Computed values

Calculations on Fe₆SnGe (P4/mmm, tetragonal) (lattice parameters set to Fe₆AlGe values) with HSE06 yield a density of states within about 0.2 eV of the Fermi level of 0.300 states/eV per atom, a spin polarisation near the Fermi level of -33.20 % and a largest spin moment on one atom of 3.009 μB.

With PBEsol+DMFT, we obtain for RhIn6 (P4/mmm) (on the lattice of NiIn6) a largest lasting moment of a d shell in the paramagnet of 0.059 μB, a largest instantaneous moment of a d shell of 1.111 μB and a mass enhancement of the quasiparticles of 1.028.